Computed values

* In$_2$Ga$_2$N$_3$As [R3m, No. 160], Zn substituting for In (Zn$_\text{In}$) (4-fold site), 1 in 8: r²SCAN lattice constant a 3.513 Å, lattice constant c 35.31 Å, mean distance from the doped site to its 4 nearest neighbours 2.084 Å, change in volume per atom -2.206 %
* Ba$_3$Sn$_2$(100) surface [P4$_3$2$_1$2, No. 96], 9.8 Å film: GGA-PBEsol work function 2.71 eV
* RbCrVCl$_6$, (11-20)-cut slab, about 9 Å thick: SOGGA ionization energy 4.78 eV
* Mg3Y2Au4 [P-3m1], (10-10) surface, 8.2 Å film: r²SCAN (remark: doubtful: the cells may differ in a second way, such as a distortion that only some of them made, so their differences needn't come from the stated change) work function 3.42 eV
* La$_2$Ni(110) surface [C2/m, No. 12], 7.0 Å film: r²SCAN (remark: doubtful: the cells may differ in a second way, such as a distortion that only some of them made, so their differences needn't come from the stated change) work function 2.64 eV
* Ca$_2$LaIr [Pnma, No. 62]: GGA-PBEsol density of states within about 0.4 eV of the Fermi level 0.814 states/eV per atom
* KIrSe$_2$(11-20) surface [R-3m, No. 166], 7.7 Å film: TASK electron affinity 2.50 eV
* Mg$_2$PdAl(0001) surface [P6$_3$/mmc, No. 194], 12.9 Å film: GGA-PBEsol work function 3.15 eV
* Y$_4$PtGa$_3$ [Cm, No. 8], neutral Ga interstitial (Ga$_\text{i}$), 32-atom cell: r²SCAN (remark: doubtful: the result may have an error that comes from the set-up or the analysis) largest shift of a host atom 2.888 Å
* Mg$_6$LaSc [P4/mmm, No. 123], neutral missing Mg atom (v$_\text{Mg}$) (next to 2 La, 10 Mg and 2 Sc), 32-atom cell, from the pure elements: r²SCAN formation energy 1.11 eV
* CaLa$_2$O$_4$ [Fd-3m, No. 227], neutral missing Ca atom (v$_\text{Ca}$), 28-atom cell: GGA-PBEsol mean outward shift of the defect site's first shell of neighbours 0.289 Å, largest shift of a host atom 0.299 Å
* Ta$_2$W$_3$Mo$_4$(11-20) surface [P-3m1, No. 164], 4.5 Å film: HSE06 work function 4.51 eV
* BeZnSi$_2$As$_4$ [I-4, No. 82]: LDA computed widest gap near the Fermi level 1.106 eV, computed gap between filled and empty levels 1.106 eV
* Mg2Cd3S2Se3 [Cm], (010) surface, 8.4 Å film: PBEsol+D3(BJ) electron affinity 4.05 eV
* CdHg$_2$Te$_3$ [Cmc2$_1$, No. 36]: r²SCAN shear modulus (Hill average) 13.30 GPa, Young's modulus (Hill average) 35.90 GPa, energy of mixing from CdTe and HgTe in the P63mc structure 4.327 meV/atom, Poisson's ratio (Hill average) 0.349, longitudinal speed of sound in a polycrystal 2.866 km/s, transverse speed of sound in a polycrystal 1.380 km/s
* MoRh$_2$ [Cmcm, No. 63]: GGA-PBEsol density of states within about 0.4 eV of the Fermi level 0.778 states/eV per atom